Calculated properties

| Formula | Space group | System | Functional | Remark | Result |
|---|---|---|---|---|---|
| Al4InN7Y2 | R3m, #160 | - | DFT (PBEsol) | - | m_h* (harmonic average over directions) 0.676 m_0 |
| Ca2AuGe2 | C2/m | - | r2SCAN meta-GGA | - | mean density of states in a window of roughly ±0.2 eV centred on E_F 0.280 states/eV per atom |
| CaSe3Ti | Pm-3m, #221 | - | r²SCAN+rVV10 | - | enthalpy of formation -1.33 eV per atom |
| Ga4HfSc | F-43m, #216 | - | HSE06 hybrid DFT | - | mean density of states in a window of roughly ±0.2 eV centred on E_F 0.279 states/eV per atom |
| Mn3Sn | P6_3/mmc, #194 | +3.6% shear strain between [0001] and [1-100] | PBEsol+DMFT | - | largest local d moment surviving at long times in the paramagnet 2.053 μB; largest unscreened (instantaneous) d-shell local moment 2.707 μB |
| Ge2Mo | P6_222, #180 | +1.5% biaxial strain in the (0001) plane, other dimensions held | r2SCAN meta-GGA | - | avg. NN distance r_NN 2.658 angstrom; shortest Mo nearest-neighbour distance 2.658 angstrom; maximum first-shell bond length around molybdenum 2.816 angstrom |
| B2CaLaNi6Pt2 | P6/mmm, #191 | +2% biaxial strain in the (0001) plane | r2SCAN meta-GGA | - | volume per atom 13.9 Å³/atom |
| Ag2F3 | R-3c | started as R-3 | HSE06 hybrid DFT | doubtful: it includes the strain energy of another functional's geometry | energy relative to the R-3c phase -0.020 meV atom⁻¹ |